crystal & case & theory & remark & activation energy from the adsorbed reactant [eV] \\
\hline
splitting of SiH$_3$SiHSiH$_3$* into SiH$_3$SiH* and SiH$_3$* on the C54-TiSi$_2$(111) surface with silicon as the outermost layer & - & r²SCAN+rVV10//rev-vdW-DF2 & the same calculation in rev-vdW-DF2 missed its lab check; the saddle has no imaginary mode on a rigid slab & 0.20 \\
AlCl3I* dissociation to AlCl2I* + Cl* on the (110) face of the γ phase of TiAl, Al-terminated & - & optB88-vdW//rev-vdW-DF2 & the same calculation in rev-vdW-DF2 missed its lab check; only an estimate, as no saddle converged & 0.69 \\
detachment of CH$_2$C(CH)CH$_2$ from the Ru adatom of Ru(CH$_2$C(CH)CH$_2$)* on Ru(10-15), with CH$_2$C(CH)CH$_2$ remaining on the surface & - & rev-vdW-DF2 & this method missed its lab check; the barrier may be too low, as DFT didn't follow the whole path & 0.55 \\
reaction Ru(acac)(CO)2* → Ru(acac)(CO)* + CO* on Al-terminated RuAl(100) & acac: acetylacetonate & r²SCAN+rVV10//rev-vdW-DF2 & the same calculation in rev-vdW-DF2 missed its lab check & 1.83 \\